A (101)-oriented surface of NaGaTe2 (I4/mcm, #140) (7.8 Å film) was studied in PBEsol, where its mean NN distance equals 2.726 Å, its height difference between the highest and lowest nuclei in the film equals 6.307 Å and its closest atom–atom distance equals 2.468 Å.
Within PBEsol, the (100) surface of TaMoN2 (Imm2) (7.2 Å film) is found to have a surface energy σ of 2.87 J/m^2.